According to HSE, Bi substituting for Mg (site 1 of 3) in Mg3CdZn2S6 (Cm) (1 in 9) (remark: doubtful) has a calculated widest gap near the Fermi level of 1.299 eV. At the HSE level, the (10-10) face of NiIn6Bi2 (P-62m, no. 189) (20.6 Å film) shows a calculated band gap of 0.00 eV. According to r²SCAN+D3(BJ), P substituting for S (next to 2 Pt and 1 Zr) in ZrPt3S3Se5 (Pm, no. 6) (1 in 6) has a substitution energy of 1.51 eV. At the LDA level, the (10-10) face of CoGa2Al6 (P-62m, no. 189) (11.8 Å film) shows a work function of 4.43 eV.